Calculated properties

r2SCAN molecular dynamics gives the recoil ejection of SiH from the surface of pristine Si(100) in the p(2×2) buckled-dimer reconstruction after an uptake of 5.1 H atoms nm⁻² (kick along the outward normal to the group SiH as a whole, which has 3 Si-Si bonds to the surface and whose Si lies 1.39 Å below the highest atom, 1.18 nm² cell at 0 K, one trajectory after a recoil of 9.696 eV) a net spin moment inside the atomic spheres of the SiH at 75.12 fs of 0.20 μB, a net spin moment inside the atomic spheres of the SiH at 93.74 fs of 0.22 μB and a net spin moment inside the atomic spheres of the SiH at 115.68 fs of 0.22 μB.